According to r2SCAN+rVV10 on rescaled PBEsol geometries, a (6-1-50)-oriented cobalt surface [P63/mmc] (vicinal, unreconstructed, terrace plane: (10-10), terrace termination: short d12, edge termination: lowest PBEsol energy, min. CN: 7 (Co)) (remark: not checked against measurements) has a work function of 4.71 eV. As measured, Co (phase not stated) has a work function of 5 eV (clean surface in vacuum).

At the r2SCAN meta-GGA level, (100) cleavage through a layer of substitutional La on Mo sites in molybdenum [Im-3m] (La at the cleaved surface after relaxation, La areal density 2.52 nm⁻², i.e. 1 per 4 in-plane primitive cells, uncharged cell, interlayer spacing 1.58 Å at the cut) (remark: r2SCAN probably overstates the clean faces' magnetism) shows a work function (of the face with La) of 2.96 eV.

At the r2SCAN meta-GGA level, a (001)-oriented AuCu surface [P4/mmm] (CuAu-type (L1₀) slab, thickness 17.9 Å, relaxed (1×1) cell, fracture between layers 1.79 Å apart, Cu termination on one side, Au on the other) shows a work function (on the side cut with Cu outermost) of 4.33 eV and a work function (on the side cut with Au outermost) of 4.96 eV.

According to r2SCAN+rVV10 on rescaled PBEsol geometries, a (501)-oriented nickel surface [Fm-3m] (unreconstructed (100) vicinal) (remark: not checked against measurements) has a work function of 4.78 eV. Experiment gives Ni (Fm-3m) a work function of 5.2 eV (typical value).